First-principles data

r2SCAN-L run on RhTiAs (Pnma, #62), Hf on the Ti site, 1 in 8 (remark: doubtful: the average over energy may be far from the value at the Fermi level itself, and can even change the other way) finished: density of states N(E) averaged over approximately EF ± 0.4 eV = 0.445 states/eV per atom
r2SCAN run on Si8C7Ge (F-43m, #216), neutral missing C atom (site 2 of 2), 64-atom cell finished: mean radial shift ⟨Δr⟩ of the defect's first neighbours (negative if inward) = 0.125 Å, maximum host-atom displacement = 0.125 Å
PET-OMat-S (machine-learned potential) run on Ga13C2 (R-3m, #166) finished: enthalpy of formation = 0.19 eV per atom
AM05 run on CuLaBaS3 (P2_1/m, #11), (010) surface, 6.1 Å film (remark: doubtful: it includes the strain energy of another functional's geometry) finished: surface energy per unit area = 0.80 J/m^2
WC run on B2 GaCo, Re on the Co site, 1 in 16 finished: density of states N(E) averaged over approximately EF ± 0.4 eV = 0.548 states/eV per atom
vdW-DF-cx run on Li3NaCs2As2 (Pm, #6), Hg on the Na site, 1 in 4 (remark: doubtful) finished: total spin moment per cell = 0.000 μB, largest atomic spin magnetic moment = 0.000 μB
r2SCAN run on In2Ag3Ca2 (C2/m, #12), (001) surface, 19.6 Å film finished: density of states N(E) averaged over approximately EF ± 0.2 eV = 0.504 states/eV per atom
r2SCAN run on InYSe3 (P2_1/m, #11), (100) surface, 13.9 Å film finished: mean NN distance = 2.641 Å, slab thickness d between the centres of the outermost atoms = 12.03 Å, separation of the closest pair of atoms = 2.517 Å
LDA run on hexagonal cobalt(II) sulfide, (10-10) surface, 11.4 Å film (remark: doubtful: it includes the strain energy of another functional's geometry) finished: surface energy per unit area = 0.81 J/m^2
HSE06 run on ramsdellite TiO2 (Pnma), (100) surface, 14.1 Å film finished: theoretical Eg = 4.30 eV [measured: bulk TiO2 (anatase, I41/amd): band gap = 3.2 eV (bulk)]
BEEF-vdW run on BaIr2Sn2 (I4/mmm), (100) surface, 6.7 Å film (remark: doubtful: it includes the strain energy of another functional's geometry) finished: surface energy per unit area = 0.99 J/m^2
r2SCAN run on Ag2Zn3MgF10 (Cm, #8) finished: mixing energy relative to Mg2AgF5 and Zn2AgF5 in the Cmcm structure = 0.216 meV atom⁻¹